compound & case & method & remark & result \\
\hline
m-HfO$_2$ & Ba substituting for Hf, charge -2, atom: O with 2 Hf at 1.94 to 2.04 Å and 1 Ba at 2.40 Å, 2.4 Å from the defect & r2SCAN & - & ground-state Bader charge of O -1.27 e; Bader charge difference Δq of O (defective minus pristine crystal) 0.02 e \\
amorphous InGaZnO$_4$ generated with a cooling rate of 270 K/ps & Zn atom (bonded to 6 O; to 4 O without the defect; 3.46 Å from the defect) at an O vacancy (charge +2; the missing O was bonded to 1 In, 1 Ga and 2 Zn; nearest metals Ga at 2.2 Å, In at 2.4 Å, Zn at 2.7 Å, Zn at 2.9 Å and Ga at 3.3 Å) & HSE06 on r2SCAN geometries & such values missed their lab check; a learned potential made the glass & ⁶⁷Zn C_Q -19.4 MHz \\
gas-phase electron-impact dissociative ionization Ru(C$_2$H$_4$) + e⁻ → C$_2$H$_4$⁺ + Ru + 2e⁻ & - & r2SCAN-D4//ωB97X-D3(BJ) & not checked against measurements; an atom's spin-orbit lowering may be too small & thermochemical threshold E$_{th}$(0 K) 11.89 eV \\
gas-phase reaction Mo(NtBu)2Cl2 → Mo(NtBu)2Cl + Cl & - & a collision-limit estimate on CCSD(T)//PBE0-D3(BJ) & not checked against measurements & upper bound on log10(k∞/s⁻¹) at 200 °C -26.6; upper bound on log10(k∞/s⁻¹) at 300 °C -18.9; upper bound on log10(k∞/s⁻¹) at 400 °C -13.4 \\